First-principles data

1. ScMnCo (Amm2), +2% biaxial strain in the (100) plane: r²SCAN+rVV10 calculated electronic band gap 0.0 eV
2. rock-salt HfN (Fm3̄m, no. 225), -1% biaxial strain parallel to (001): LDA+SOC calculated electronic band gap 0.0 eV; vs expt.: unstrained HfN (Fm-3m): band gap = 0 eV (a metal, no gap)